Simulation summary

r2SCAN+rVV10 gives K4ScPa3Te8 (#166) an average Bader volume of K of 22.0 Å³, an average Bader volume of Sc of 12.6 Å³, an average Bader volume of Pa of 24.6 Å³ and an average Bader volume of Te of 47.2 Å³.

r2SCAN+rVV10 predicts that Ba2AcNpS6 (#14) has an average Bader volume of Ba of 27.8 Å³, an average Bader volume of Ac of 24.3 Å³, an average Bader volume of Np of 17.9 Å³ and an average Bader volume of S of 32.9 Å³.

r2SCAN+U gives CuHgNiF6 (#102) an average Bader volume of Cu of 9.1 Å³, an average Bader volume of Hg of 17.8 Å³, an average Bader volume of Ni of 9.0 Å³ and an average Bader volume of F of 13.2 Å³.

r2SCAN+U gives Zn2VO4 (#91) an average Bader volume of Zn of 9.6 Å³, an average Bader volume of V of 6.7 Å³ and an average Bader volume of O of 12.0 Å³.

r²SCAN gives ErPd2Sn (Fm-3m) an average Bader volume of Er of 14.4 Å³, an average Bader volume of Pd of 20.1 Å³ and an average Bader volume of Sn of 20.6 Å³.

r²SCAN predicts that Y3Rh4Ga2 (C2/m) has an average Bader volume of Y of 15.8 Å³, an average Bader volume of Rh of 23.4 Å³ and an average Bader volume of Ga of 16.9 Å³.

r2SCAN+U gives MgNiF5 (#15) an average Bader volume of Mg of 4.7 Å³, an average Bader volume of Ni of 7.0 Å³ and an average Bader volume of F of 13.8 Å³.

r2SCAN+U predicts that MnTiO3 (manganese metatitanate) (#167) has an average Bader volume of Mn of 10.4 Å³, an average Bader volume of Ti of 6.7 Å³ and an average Bader volume of O of 12.0 Å³.

r²SCAN predicts that Na3CuO2 (#72) has an average Bader volume of Na of 8.5 Å³, an average Bader volume of Cu of 19.1 Å³ and an average Bader volume of O of 18.0 Å³.

r²SCAN predicts that Ba2Pd6BiAs (#166) has an average Bader volume of Ba of 28.3 Å³, an average Bader volume of Pd of 22.5 Å³, an average Bader volume of Bi of 27.3 Å³ and an average Bader volume of As of 17.9 Å³.

r²SCAN predicts that CaAmV2O8 (I-4m2) has an average Bader volume of Ca of 11.1 Å³, an average Bader volume of Am of 15.1 Å³, an average Bader volume of V of 7.5 Å³ and an average Bader volume of O of 15.1 Å³.

r2SCAN+rVV10 gives C11H17N5O (#2) an average Bader volume of C of 7.7 Å³, an average Bader volume of H of 6.3 Å³, an average Bader volume of O of 18.2 Å³ and an average Bader volume of N of 12.4 Å³.

r²SCAN predicts that La4O4Se3 (#38) has an average Bader volume of La of 19.9 Å³, an average Bader volume of O of 14.6 Å³ and an average Bader volume of Se of 31.7 Å³.

r2SCAN+rVV10 gives K3Na3PbCl8 (#166) an average Bader volume of K of 21.0 Å³, an average Bader volume of Na of 9.5 Å³, an average Bader volume of Pb of 23.6 Å³ and an average Bader volume of Cl of 36.3 Å³.

r²SCAN gives Sr2Pd3AuZn4 (#115) an average Bader volume of Sr of 18.8 Å³, an average Bader volume of Pd of 24.3 Å³, an average Bader volume of Au of 25.3 Å³ and an average Bader volume of Zn of 16.3 Å³.

r2SCAN+rVV10 gives PbTe (lead monotelluride) (#139) an average Bader volume of Pb of 30.6 Å³ and an average Bader volume of Te of 42.2 Å³.